First-principles data

Measurements on Ne (solid, Fm-3m) find a band gap of 21.58 eV.
Q: What does GW (G0W0@PBEsol) give for cubic Ne (space group Im-3m)?
A: The computed minimum direct band gap is 19.61 eV.

Q: What does sX-LDA give for monoclinic Pb2Cd2SSe3 (space group Cm) (at 1.5 GPa)?
A: The computed minimum direct band gap is 1.112 eV.

Task: estimate the rVV10 result for orthorhombic C8H10 (space group Pbca) ((100) plane strained biaxially by -4.5%, remaining dimensions unchanged).
Answer: computed minimum direct band gap 5.353 eV

Task: estimate the PBEsol+D3 result for C4H9NO4Se (space group Pc) (at 4 GPa).
Answer: computed minimum direct band gap 3.644 eV

Q: What does r2SCAN0 give for tetragonal Au2HgSiSe4 (space group I-42m)?
A: The computed minimum direct band gap is 0.884 eV.

Task: estimate the DFT-HSE06 result for tetragonal CuCd2ScTe4 (space group I-42m).
Answer: computed minimum direct band gap 2.264 eV, isotropic shear modulus μ (Hill approximation) 12.50 GPa, VRH Young's modulus 34.09 GPa, elastic stiffness constant C11 52.80 GPa, elastic stiffness constant C12 35.68 GPa and elastic stiffness constant C13 36.33 GPa

Task: estimate the DFT-HSE06 result for trigonal InGaWO6 (space group P-31c) (-0.5% uniaxial strain parallel to [0001]).
Answer: computed minimum direct band gap 4.294 eV, strain-induced change in total energy 0.190 meV per atom and uniaxial stress (tension positive) -0.842 GPa

Task: estimate the DFT-HSE06 result for orthorhombic CaZrO3 (space group Pnma) (+2.4% biaxial strain in the (010) plane, other dimensions held).
Answer: computed minimum direct band gap 5.504 eV and average in-plane stress (tensile positive) 8.790 GPa

Q: What does DFT (LDA) give for trigonal CaSn2Te3 (space group P-3m1) ((0001) biaxial strain, ε = +1%)?
A: The computed minimum direct band gap is 0.427 eV.

Task: estimate the r2SCAN0 result for cubic BaTiIrGa (space group F-43m).
Answer: computed minimum direct band gap 1.668 eV

Task: estimate the rev-vdW-DF2 result for orthorhombic PbMgSe2 (space group Pmmn).
Answer: computed minimum direct band gap 1.300 eV

Task: estimate the DSH result for monoclinic Sn2H4O2SSe (space group Pc).
Answer: computed minimum direct band gap 4.369 eV